Calculated properties

At the HSE06 on r2SCAN geometries level, an O atom (bonded to 1 In and 3 Zn; 2.89 Å from the defect) at an O vacancy holding two H (charge 0; as two H on metals; the missing O was bonded to 4 Zn; nearest metals Zn at 1.7 Å, Zn at 2.0 Å, Zn at 2.5 Å, Zn at 3.1 Å and Zn at 3.4 Å) in amorphous In-Zn-O with In:Zn = 1:3 (remark: such values missed their lab check; a learned potential made the glass; includes a lasting rearrangement of the glass) shows an oxygen-17 quadrupolar coupling C_Q of 3.09 MHz.

According to HSE06 on r2SCAN geometries, an O atom (bonded to 3 In and 1 Zn at 2.05 to 2.28 Å) in amorphous In-Zn-O with In:Zn = 1:2 (defect-free, quenched sample 6) (remark: such values missed their lab check; a learned potential made the glass) has an oxygen-17 quadrupolar coupling C_Q of -2.91 MHz.